Relaxed structures from a DFT study of interstitial B in Bi3SbTe6 (R-3m)

They can include metastable forms and reference structures, such as a clean host or a free molecule. Learned potentials proposed many of the starting structures, and made any amorphous part.

A periodic cell (BBi18Sb6Te36, net moment 1 μB), relaxed in DD-RSH-CAM with forces of up to 0.12 eV/Å left:
61
Lattice="-4.3691 -2.5225 -10.4233 8.7383 5.045 -10.4233 0 -15.1351 0" pbc="T T T"
Te 4.346 2.499 -20.815
Sb 4.33 -7.547 -18.877
Bi 4.431 -0.027 -18.708
Te 4.338 -9.996 -17.11
Te 2.229 -6.338 -17.126
Te 4.392 -2.565 -16.946
Te 2.28 1.314 -16.863
Te 4.398 -12.572 -14.289
Te 6.499 -8.711 -14.26
Te -0.029 -12.664 -14.173
Te 2.238 -8.795 -14.2
Te -0.007 -5.08 -14.175
Te 6.591 -1.26 -14.229
Te 2.118 -1.217 -14.201
Te 4.365 -5.119 -14.129
Sb -0.046 -15.132 -12.557
Bi 2.211 -11.341 -12.531
Bi -0.01 -7.591 -12.469
Sb 4.371 -7.562 -12.532
Bi 4.466 0.05 -12.507
Bi 6.615 3.755 -12.53
Bi -2.211 -11.308 -12.446
Bi -2.148 -3.803 -12.389
Bi 6.561 -3.791 -12.403
Bi 2.164 -3.742 -12.435
Te 6.757 1.238 -10.761
Te 2.184 -6.278 -10.453
Te -2.223 -13.888 -10.44
Te -0.008 -10.1 -10.41
Te -2.218 -6.314 -10.428
Te 6.542 -6.325 -10.424
Te 0.013 -2.497 -10.386
Te 4.366 -2.462 -10.399
Te 8.698 -2.46 -10.405
Te 2.39 -13.681 -10.195
Te 4.316 -10.403 -10.205
B 3.509 -12.131 -8.899
Sb -0.005 -5.056 -8.458
Bi -2.234 -16.39 -8.387
Bi -0.165 -12.628 -8.395
Bi -2.212 -8.837 -8.371
Bi 2.149 -8.716 -8.404
Bi 4.33 -5.044 -8.415
Bi 6.509 -8.817 -8.323
Bi 2.142 -1.234 -8.247
Bi 6.515 -1.249 -8.246
Sb 5.296 1.886 -8.032
Te 2.353 -11.452 -7.069
Te -2.298 -11.372 -6.657
Te -0.011 -7.492 -6.667
Te 2.099 -3.853 -6.686
Te -2.093 -3.82 -6.68
Te -0.073 -15.121 -6.576
Te 4.355 -7.545 -6.61
Te 4.245 -0.247 -6.255
Te 2.259 -6.343 -3.857
Te 2.254 -13.829 -3.759
Te -0.009 -10.066 -3.779
Te 0.064 -2.531 -3.81
Sb 0.012 -5.031 -2.187
Bi -0.045 -12.571 -2.066

A periodic cell (BBi18Sb6Te36, charge +1), relaxed in HSE06:
61
Lattice="-4.3691 -2.5225 -10.4233 8.7383 5.045 -10.4233 0 -15.1351 0" pbc="T T T"
Sb 4.353 -7.577 -18.916
Bi 4.426 0.02 -18.851
Te 4.39 -9.963 -17.178
Te 2.261 -6.397 -17.171
Te 4.351 -2.528 -17.123
Te 2.548 1.461 -17.036
Te -0.012 -12.689 -14.201
Te 2.233 -8.823 -14.209
Te 6.513 -8.81 -14.195
Te 4.356 -5.172 -14.167
Te 0.014 -5.137 -14.18
Te 2.124 -1.246 -14.203
Te 6.587 -1.235 -14.207
Te 4.441 2.553 -14.199
Sb 4.381 -7.549 -12.583
Sb -0.025 -0.025 -12.599
Bi 2.197 -11.359 -12.516
Bi -2.133 -3.822 -12.461
Bi 4.376 0.002 -12.515
Bi 6.602 3.804 -12.482
Bi -2.207 -11.362 -12.445
Bi 0.023 -7.579 -12.429
Bi 2.17 -3.81 -12.445
Bi 6.561 -3.771 -12.428
Te -2.186 -13.889 -10.482
Te -0.011 -10.14 -10.453
Te -2.187 -6.335 -10.506
Te 2.197 -6.327 -10.49
Te 6.534 -6.306 -10.505
Te -0.006 -2.528 -10.48
Te 4.326 -2.519 -10.451
Te -4.324 -2.506 -10.446
Te 4.367 -10.46 -10.211
Te 2.494 1.43 -10.201
Te 6.239 1.431 -10.211
B 4.366 2.514 -9.416
Sb -0.009 -5.063 -8.492
Bi -0.056 -12.611 -8.398
Bi -2.22 -8.83 -8.423
Bi 2.117 -8.835 -8.407
Bi 6.607 -8.803 -8.427
Bi 4.358 -5.088 -8.424
Bi -2.17 -1.261 -8.414
Bi 2.166 -1.322 -8.396
Bi 6.523 -1.329 -8.407
Sb 4.373 2.515 -7.092
Te -2.315 -11.393 -6.757
Te 2.093 -3.888 -6.758
Te -2.06 -3.84 -6.753
Te 4.36 -7.592 -6.7
Te -0.031 -7.466 -6.749
Te 0.002 -0.008 -6.652
Te 1.844 -11.187 -6.57
Te 4.35 -0.39 -6.568
Te -0.065 -10.044 -3.756
Te 0.002 -2.581 -3.773
Te 2.274 1.307 -3.775
Te 2.078 -6.265 -3.745
Sb 0.029 -5.058 -2.16
Bi -0.003 -12.561 -2.036
Te -0.005 -7.56 -0.067

A periodic cell (BBi18Sb6Te36, charge +3), relaxed in DD-RSH-CAM:
61
Lattice="-4.3691 -2.5225 -10.4233 8.7383 5.045 -10.4233 0 -15.1351 0" pbc="T T T"
Sb 4.359 -7.602 -18.887
Bi 4.416 -0.05 -18.782
Te 4.371 -10.03 -17.113
Te 2.278 -6.362 -17.132
Te 4.406 -2.573 -17.072
Te 2.278 1.27 -16.838
Te 2.229 -8.793 -14.256
Te 6.637 -1.298 -14.256
Te 4.402 2.496 -14.336
Te -0.026 -12.694 -14.212
Te 6.551 -8.792 -14.248
Te 4.383 -5.168 -14.184
Te 0.034 -5.093 -14.194
Te 2.142 -1.302 -14.217
Bi 2.199 -11.358 -12.609
Sb 4.403 -7.56 -12.61
Sb 0.007 -0.039 -12.572
Bi 4.404 -0.048 -12.611
Bi 6.655 3.803 -12.591
Bi -2.169 -11.381 -12.439
Bi 0.045 -7.601 -12.439
Bi -2.133 -3.831 -12.44
Bi 2.198 -3.813 -12.44
Bi 6.582 -3.788 -12.44
Te -2.137 -13.9 -10.422
Te 4.39 -10.431 -10.374
Te 0.038 -10.133 -10.441
Te 2.202 -6.369 -10.425
Te 6.554 -6.378 -10.422
Te -2.213 -6.33 -10.424
Te 0.036 -2.53 -10.42
Te 4.386 -2.528 -10.441
Te 8.728 -2.538 -10.426
Te 2.465 1.379 -10.378
Te 6.302 1.388 -10.371
B 4.388 2.493 -9.81
Sb 0 -5.092 -8.464
Bi -0.04 -12.661 -8.381
Bi -2.158 -8.874 -8.398
Bi 2.179 -8.837 -8.395
Bi 6.569 -8.826 -8.357
Bi 4.38 -5.058 -8.401
Bi -2.199 -1.312 -8.375
Bi 2.158 -1.334 -8.38
Bi 6.582 -1.325 -8.394
Sb 4.383 2.489 -7.529
Te -2.239 -11.431 -6.709
Te 4.375 -7.568 -6.651
Te 0.04 -7.518 -6.714
Te -2.098 -3.874 -6.688
Te 2.128 -3.856 -6.71
Te -0.013 -0.048 -6.636
Te 2.132 -11.346 -6.47
Te 4.385 -0.11 -6.467
Te 0.013 -10.099 -3.77
Te 2.125 -6.292 -3.762
Te 0.065 -2.607 -3.825
Te 2.284 1.281 -3.737
Sb 0.06 -5.085 -2.188
Bi 0.018 -12.606 -2.016
Te 0.001 -0.042 -0.027

A periodic cell (BBi18Sb6Te36, charge +1), relaxed in r2SCAN+rVV10:
61
Lattice="-4.3691 -2.5225 -10.4233 8.7383 5.045 -10.4233 0 -15.1351 0" pbc="T T T"
Sb 4.359 -7.574 -18.917
Bi 4.43 0.014 -18.843
Te 4.392 -9.968 -17.153
Te 2.259 -6.387 -17.152
Te 4.355 -2.526 -17.082
Te 2.555 1.466 -17.014
Te -0.022 -12.683 -14.227
Te 2.22 -8.829 -14.236
Te 6.521 -8.809 -14.219
Te 4.351 -5.157 -14.188
Te 0.01 -5.146 -14.206
Te 2.124 -1.26 -14.23
Te 6.578 -1.245 -14.233
Te 4.445 2.556 -14.231
Sb 4.374 -7.555 -12.582
Sb -0.032 -0.028 -12.596
Bi -2.211 -11.366 -12.457
Bi 2.194 -11.364 -12.53
Bi -2.138 -3.826 -12.472
Bi 2.165 -3.812 -12.457
Bi 4.37 -0.001 -12.528
Bi 6.607 3.805 -12.491
Bi 0.02 -7.59 -12.436
Bi 6.55 -3.769 -12.434
Te -2.178 -13.892 -10.477
Te -0.006 -10.144 -10.45
Te -2.193 -6.338 -10.499
Te 2.202 -6.335 -10.482
Te 6.527 -6.313 -10.498
Te -0.004 -2.524 -10.474
Te -4.323 -2.504 -10.443
Te 4.323 -2.515 -10.447
Te 4.37 -10.444 -10.231
Te 2.484 1.426 -10.218
Te 6.255 1.424 -10.23
B 4.371 2.516 -9.44
Sb -0.002 -5.061 -8.489
Bi -0.055 -12.616 -8.388
Bi -2.216 -8.826 -8.416
Bi 2.131 -8.832 -8.398
Bi 6.604 -8.797 -8.42
Bi 4.361 -5.089 -8.414
Bi -2.165 -1.258 -8.403
Bi 2.16 -1.315 -8.385
Bi 6.533 -1.319 -8.399
Sb 4.377 2.521 -7.097
Te -2.306 -11.388 -6.732
Te 4.367 -7.593 -6.658
Te -0.023 -7.475 -6.726
Te 2.101 -3.877 -6.728
Te -2.064 -3.834 -6.726
Te 0.005 -0.001 -6.615
Te 1.841 -11.187 -6.543
Te 4.351 -0.389 -6.544
Te -0.075 -10.041 -3.784
Te 2.089 -6.277 -3.767
Te 0.007 -2.574 -3.798
Te 2.251 1.294 -3.794
Sb 0.023 -5.06 -2.157
Bi -0.008 -12.562 -2.047
Te -0.01 -7.551 -0.059

A periodic cell (BBi18Sb6Te36, charge +2, atomic moments summing to 0.6 μB), relaxed in r2SCAN+rVV10:
61
Lattice="-4.3691 -2.5225 -10.4233 8.7383 5.045 -10.4233 0 -15.1351 0" pbc="T T T"
Sb 4.333 -7.581 -18.926
Bi 4.295 -0.018 -18.826
Te 2.075 -13.917 -17.163
Te 4.336 -10.013 -17.168
Te 2.248 -6.361 -17.149
Te 4.329 -2.533 -17.054
Te 2.194 -8.832 -14.268
Te 4.372 -5.09 -14.252
Te 0.023 -5.023 -14.303
Te 2.136 -1.225 -14.259
Te -0.032 -12.707 -14.196
Te 4.296 -12.586 -14.218
Te 6.444 -8.792 -14.195
Te 6.596 -1.229 -14.215
Sb -0.02 -15.119 -12.616
Bi -0.016 -7.575 -12.597
Sb 4.363 -7.577 -12.613
Bi -2.209 -3.779 -12.594
Bi 2.223 -3.751 -12.566
Bi -2.233 -11.371 -12.472
Bi 6.505 -11.366 -12.472
Bi 6.571 -3.812 -12.471
Bi 4.34 0.042 -12.475
Bi 2.165 -11.336 -12.449
Te -2.2 -13.901 -10.477
Te -0.053 -10.072 -10.468
Te 4.325 -10.076 -10.478
Te 6.494 -6.316 -10.479
Te 4.357 -2.521 -10.459
Te 2.134 1.231 -10.48
Te 6.545 1.25 -10.471
Te 8.717 5.006 -10.468
Te -1.945 -6.16 -10.346
Te 1.88 -6.15 -10.339
Te -0.025 -2.85 -10.338
B -0.035 -5.054 -9.684
Sb 4.329 -12.619 -8.505
Bi -2.245 -16.389 -8.417
Bi -0.037 -12.63 -8.433
Bi -2.247 -8.869 -8.397
Bi 2.153 -8.869 -8.416
Bi 6.508 -8.836 -8.431
Bi 4.377 -5.042 -8.398
Bi 6.524 -1.27 -8.414
Bi 2.18 -1.239 -8.394
Sb -0.034 -5.059 -7.383
Te -0.033 -15.132 -6.665
Te -2.283 -11.411 -6.739
Te 2.225 -11.402 -6.748
Te 4.344 -7.574 -6.664
Te 4.349 0.101 -6.727
Te -0.039 -7.83 -6.511
Te -2.436 -3.676 -6.515
Te 2.392 -3.657 -6.5
Te 2.173 -13.849 -3.841
Te -0.025 -10.153 -3.797
Te 2.102 -6.316 -3.825
Te -0.056 -2.575 -3.828
Sb -0.044 -5.06 -2.195
Bi -0.007 -12.62 -2.025
Te -0.021 -7.553 -0.048
